Calculated properties

At the r²SCAN level, CaCo2Ni3 (Cmmm) shows a theoretical density of 6.76 g/cm³, an E_hull (compound itself excluded from the hull) of 66 meV/atom, a cohesive energy (E_coh) of 4.26 eV/atom and an electronic DOS g(EF) of 0.74 per eV per atom.
According to r2SCAN+rVV10, CdZnSeS (R3m, #160) has a theoretical density of 5.06 g/cm³, an E_hull (compound itself excluded from the hull) of 38 meV/atom and a cohesive energy (E_coh) of 3.01 eV/atom.